DFT results

| compound | case | method | outward z-displacement of SiF3 at time 14.8 fs [angstrom] | outward z-displacement of SiF3 at time 31.3 fs [angstrom] | outward z-displacement of SiF3 at time 50.8 fs [angstrom] | outward z-displacement of SiF3 at time 73.3 fs [angstrom] | outward z-displacement of SiF3 at time 103.3 fs [angstrom] |
|---|---|---|---|---|---|---|---|
| Si(111) with an on-top H monolayer (one per top Si) plus an additional 2.6 HF per nm² | recoil ejection of SiF3 from the surface, kick along the outward normal to the group SiF3 as a whole, which has 1 Si-Si bond to the surface and whose Si lies 0.65 Å below the highest atom, 1.15 nm² cell at 0 K, one trajectory after a recoil of 5.535 eV | r2SCAN molecular dynamics | 0.51 | 1.02 | 1.53 | 2.02 | 2.52 |